Computed values

Calculations on the reaction O-H* + O-Hf(NEtMe)3* → (O)2Hf(NEtMe)2* + HNEtMe (later ligand exchange; following O-H* + Hf(NEtMe)4 → O-Hf(NEtMe)3* + HNEtMe; the grafted Hf is bonded to one O of the surface) on amorphous SiO2 with a surface OH concentration of 4.1 per nm² (1.45 nm² surface cell) with r2SCAN+rVV10 (remark: one patch of a glass that a learned potential made) yield a zero-point correction to the activation barrier of -0.10 eV.
Calculations on the O-site Cl dopant in a-InGaZnO4 (charge +1, as a chloride ion, with Cl bonded to Zn at 2.29 Å, In at 2.51 Å, In at 2.53 Å, In at 2.79 Å) with r2SCAN (remark: a learned potential made the glass) yield a highest local vibrational mode frequency of the defect (harmonic, frozen host) of 324 1/cm and a QTAIM charge of that Cl atom of -0.66 e.